{"compound": "Y2Te3", "space_group": "R-3m", "system": "V_Te, site 6c at 0 0 0.22", "method": "hybrid DFT (HSE06)", "remark": "further charges may be stable", "(2+/+) thermodynamic transition level above the valence band edge [eV]": 0.84, "(2+/+) thermodynamic transition level below the conduction band edge [eV]": 0.68, "(+/0) thermodynamic transition level above the valence band edge [eV]": 1.39, "(+/0) thermodynamic transition level below the conduction band edge [eV]": 0.12}
{"compound": "BaAgAs", "space_group": "P63/mmc", "system": "C_As", "method": "r2SCAN+rVV10 with HSE06 band edges", "(0/-) thermodynamic transition level above the valence band edge [eV]": 0.01, "(0/-) thermodynamic transition level below the conduction band edge [eV]": 0.68}